Crystal & Case & Theory & Remark & Result \\
\hline
a-GaZnO (Ga:Zn = 1:2) & O atom (neighbours Ga at 1.78 Å (which has 4 O), Ga at 1.80 Å (4 O), Zn at 2.44 Å (5 O)), defect-free melt-quenched model 7, after rearrangement to a lower-energy configuration, 1 eV broadening, energies calibrated against the measured peak of ZnO & LAK with a full core hole on r2SCAN geometries & not checked against measurements; a learned potential made the glass & peak absorption cross section at the oxygen K edge (1st peak out of 3) 0.82 Mb; O K-edge XANES peak height (absolute cross section, 2nd of 3 peaks) 0.83 Mb; maximum cross-section of the 3rd of 3 peaks in the O K-edge absorption spectrum 0.60 Mb \\
non-crystalline In–Ga–Zn oxide with [In]:[Ga]:[Zn] = 3:2:1 & O atom (neighbours Ga at 1.94 Å (which has 4 O), In at 2.13 Å (5 O), In at 2.17 Å (4 O), In at 2.24 Å (6 O)), quenched, defect-free, sample ID 2, 1 eV broadening applied, energy calibrant: measured ZnO peak & r2SCAN with half a core hole & not checked against measurements; a learned potential made the glass & peak absorption cross section at the oxygen K edge (1st peak out of 3) 0.93 Mb; O K-edge XANES peak height (absolute cross section, 2nd of 3 peaks) 1.54 Mb; maximum cross-section of the 3rd of 3 peaks in the O K-edge absorption spectrum 0.44 Mb \\
a-InGaZnO₄ (low density, 5.24 g/cc) & O atom (neighbours Ga at 1.83 Å (which has 4 O), In at 1.99 Å (4 O), Zn at 2.04 Å (4 O); 2.85 Å from the defect) at an O vacancy (charge 0; the missing O was bonded to 2 In and 1 Zn; nearest metals In at 1.8 Å, Zn at 2.1 Å, In at 2.5 Å, Ga at 3.1 Å and Ga at 3.6 Å), 1 eV line broadening, absolute energy scale set by the measured peak of ZnO & LAK with a full core hole on r2SCAN geometries & not checked against measurements; a learned potential made the glass & peak absorption cross section at the oxygen K edge (1st peak out of 4) 0.40 Mb; O K-edge XANES peak height (absolute cross section, 2nd of 4 peaks) 1.00 Mb; maximum cross-section of the 3rd of 4 peaks in the O K-edge absorption spectrum 0.58 Mb; O K-edge absorption cross section at the 4th of 4 peaks 0.57 Mb \\
a-InZnO (In:Zn = 1:2) & O atom (neighbours Zn at 1.96 Å (which has 4 O), Zn at 2.00 Å (4 O), Zn at 2.12 Å (5 O), In at 2.23 Å (6 O)), quenched, defect-free, sample ID 4, 1 eV broadening applied, energy calibrant: measured ZnO peak & r2SCAN with half a core hole & not checked against measurements; a learned potential made the glass & peak absorption cross section at the oxygen K edge (1st peak out of 2) 1.22 Mb; O K-edge XANES peak height (absolute cross section, 2nd of 2 peaks) 0.95 Mb \\
a-InZnO (In:Zn = 5:1) & O atom (neighbours In at 2.11 Å (which has 6 O), Zn at 2.14 Å (5 O), In at 2.15 Å (5 O), In at 2.20 Å (6 O)), quenched, defect-free, sample ID 4, 1 eV broadening applied, energy calibrant: measured ZnO peak & LAK with a full core hole on r2SCAN geometries & not checked against measurements; a learned potential made the glass & peak absorption cross section at the oxygen K edge (1st peak out of 3) 1.03 Mb; O K-edge XANES peak height (absolute cross section, 2nd of 3 peaks) 0.75 Mb; maximum cross-section of the 3rd of 3 peaks in the O K-edge absorption spectrum 0.70 Mb \\
a-InZnO (In:Zn = 1:3) & O atom (of a hydroxyl; neighbours Zn at 2.01 Å (which has 4 O), In at 2.10 Å (5 O), In at 2.54 Å (6 O); H at 0.997 Å; 1.0 Å from the defect) at interstitial H (charge +1; as a hydroxyl; nearest metals Zn at 2.3 Å, Zn at 2.5 Å, In at 2.8 Å, In at 2.8 Å and In at 3.0 Å), 1 eV line broadening, absolute energy scale set by the measured peak of ZnO & LAK with a full core hole on r2SCAN geometries & not checked against measurements; a learned potential made the glass; includes a lasting rearrangement of the glass & peak absorption cross section at the oxygen K edge (1st peak out of 2) 1.36 Mb; O K-edge XANES peak height (absolute cross section, 2nd of 2 peaks) 0.70 Mb \\
amorphous Ga-Zn oxide (Ga:Zn = 2:1) & O atom (neighbours Ga at 1.85 Å (which has 4 O), Ga at 1.92 Å (4 O), Ga at 1.96 Å (5 O); 2.21 Å from the defect) at an O vacancy (charge +2; the missing O was bonded to 3 Ga; nearest metals Ga at 2.0 Å, Ga at 2.2 Å, Ga at 2.4 Å, Zn at 3.1 Å and Ga at 3.1 Å), 1 eV broadening, energy scale calibrated to ZnO's measured peak & LAK with a full core hole on r2SCAN geometries & not checked against measurements; a learned potential made the glass & peak absorption cross section at the oxygen K edge (1st peak out of 2) 1.44 Mb; O K-edge XANES peak height (absolute cross section, 2nd of 2 peaks) 0.39 Mb \\
a-InGaO (In:Ga = 1:2) & O atom (of a hydroxyl; neighbours Ga at 1.90 Å (which has 4 O), Ga at 1.94 Å (4 O); H at 0.979 Å; 0.98 Å from the defect) at interstitial H (charge +1; as a hydroxyl; nearest metals Ga at 2.4 Å, Ga at 2.4 Å, Ga at 3.0 Å, Ga at 3.1 Å and In at 3.4 Å), 1 eV line broadening, absolute energy scale set by the measured peak of ZnO & LAK with a full core hole on r2SCAN geometries & not checked against measurements; a learned potential made the glass & peak absorption cross section at the oxygen K edge (1st peak out of 2) 1.85 Mb; O K-edge XANES peak height (absolute cross section, 2nd of 2 peaks) 0.46 Mb \\
non-crystalline In–Ga–Zn oxide with [In]:[Ga]:[Zn] = 1:1:2 & O atom (neighbours Ga at 1.86 Å (which has 4 O), Zn at 2.07 Å (4 O), Zn at 2.19 Å (4 O), In at 2.20 Å (5 O); 2.89 Å from the defect) at an O vacancy (charge 0; the missing O was bonded to 1 In, 1 Ga and 2 Zn; nearest metals Zn at 1.8 Å, In at 1.9 Å, Zn at 1.9 Å, Ga at 2.5 Å and Zn at 3.4 Å), 1 eV line broadening, absolute energy scale set by the measured peak of ZnO & r2SCAN with a full core hole & not checked against measurements; a learned potential made the glass & peak absorption cross section at the oxygen K edge (1st peak out of 2) 1.32 Mb; O K-edge XANES peak height (absolute cross section, 2nd of 2 peaks) 1.02 Mb \\
amorphous Ga-Zn oxide (Ga:Zn = 1:1) & O atom (neighbours Ga at 1.82 Å (which has 3 O), Ga at 1.89 Å (4 O), Zn at 1.93 Å (3 O); 2.92 Å from the defect) at an O vacancy (charge +2; the missing O was bonded to 2 Ga and 2 Zn; nearest metals Ga at 2.5 Å, Zn at 2.6 Å, Zn at 3.0 Å, Ga at 3.1 Å and Zn at 3.1 Å), 1 eV broadening, energy scale calibrated to ZnO's measured peak & r2SCAN with a full core hole & not checked against measurements; a learned potential made the glass & peak absorption cross section at the oxygen K edge (1st peak out of 2) 1.39 Mb; O K-edge XANES peak height (absolute cross section, 2nd of 2 peaks) 0.78 Mb \\
non-crystalline In–Ga–Zn oxide with [In]:[Ga]:[Zn] = 2:3:1 & O atom (neighbours Zn at 1.96 Å (which has 4 O), Zn at 2.02 Å (4 O), In at 2.15 Å (5 O), In at 2.20 Å (5 O)), quenched, defect-free, sample ID 1, 1 eV broadening applied, energy calibrant: measured ZnO peak & r2SCAN with half a core hole & not checked against measurements; a learned potential made the glass & peak absorption cross section at the oxygen K edge (1st peak out of 3) 0.87 Mb; O K-edge XANES peak height (absolute cross section, 2nd of 3 peaks) 1.11 Mb; maximum cross-section of the 3rd of 3 peaks in the O K-edge absorption spectrum 0.57 Mb \\
non-crystalline In–Ga–Zn oxide with [In]:[Ga]:[Zn] = 1:2:1 & O atom (neighbours Ga at 1.82 Å (which has 4 O), Ga at 1.88 Å (4 O), Zn at 2.03 Å (5 O); 3.13 Å from the defect) at an O vacancy (charge 0; the missing O was bonded to 2 Ga and 1 Zn; nearest metals Ga at 1.6 Å, Ga at 1.9 Å, Zn at 2.6 Å, Ga at 3.0 Å and Ga at 3.1 Å), 1 eV line broadening, absolute energy scale set by the measured peak of ZnO & LAK with a full core hole on r2SCAN geometries & not checked against measurements; a learned potential made the glass & peak absorption cross section at the oxygen K edge (1st peak out of 2) 0.85 Mb; O K-edge XANES peak height (absolute cross section, 2nd of 2 peaks) 0.90 Mb \\
a-InGaO (In:Ga = 3:1) & O atom (neighbours Ga at 1.98 Å (which has 5 O), Ga at 2.03 Å (5 O), In at 2.22 Å (6 O), In at 2.24 Å (6 O)), quenched, defect-free, sample ID 7, 1 eV broadening applied, energy calibrant: measured ZnO peak & r2SCAN with half a core hole & not checked against measurements; a learned potential made the glass & peak absorption cross section at the oxygen K edge (1st peak out of 3) 1.21 Mb; O K-edge XANES peak height (absolute cross section, 2nd of 3 peaks) 1.18 Mb; maximum cross-section of the 3rd of 3 peaks in the O K-edge absorption spectrum 0.81 Mb \\
amorphous In-Ga-Zn oxide (In:Ga:Zn = 1:4:1) & O atom (neighbours Ga at 1.88 Å (which has 4 O), Ga at 1.95 Å (5 O), Ga at 1.95 Å (4 O); 3.85 Å from the defect) at an O vacancy (charge 0; the missing O was bonded to 2 Ga and 1 Zn; nearest metals Ga at 1.5 Å, Ga at 1.6 Å, Zn at 2.7 Å, Ga at 3.0 Å and Ga at 3.5 Å), 1 eV broadening, energy scale calibrated to ZnO's measured peak & LAK with a full core hole on r2SCAN geometries & not checked against measurements; a learned potential made the glass & peak absorption cross section at the oxygen K edge (1st peak out of 2) 1.42 Mb; O K-edge XANES peak height (absolute cross section, 2nd of 2 peaks) 1.10 Mb \\
amorphous In-Ga-Zn oxide (In:Ga:Zn = 5:1:6) & O atom (neighbours Zn at 1.93 Å (which has 4 O), Zn at 1.94 Å (4 O), Ga at 2.02 Å (5 O), In at 2.25 Å (6 O)), defect-free, quenched sample 6, 1 eV broadening, energy scale calibrated to ZnO's measured peak & LAK with a full core hole on r2SCAN geometries & not checked against measurements; a learned potential made the glass & peak absorption cross section at the oxygen K edge (1st peak out of 2) 0.96 Mb; O K-edge XANES peak height (absolute cross section, 2nd of 2 peaks) 0.88 Mb \\
amorphous Ga-Zn oxide (Ga:Zn = 1:5) & O atom (of a hydroxyl; neighbours Zn at 1.92 Å (which has 4 O), Zn at 1.95 Å (4 O); H at 0.991 Å; 0.99 Å from the defect) at interstitial H (charge +1; as a hydroxyl; nearest metals Zn at 2.5 Å, Zn at 2.5 Å, Zn at 2.6 Å, Zn at 2.8 Å and Zn at 2.9 Å), 1 eV broadening, energy scale calibrated to ZnO's measured peak & LAK with a full core hole on r2SCAN geometries & not checked against measurements; a learned potential made the glass; includes a lasting rearrangement of the glass & peak absorption cross section at the oxygen K edge (1st peak out of 2) 0.76 Mb; O K-edge XANES peak height (absolute cross section, 2nd of 2 peaks) 1.48 Mb \\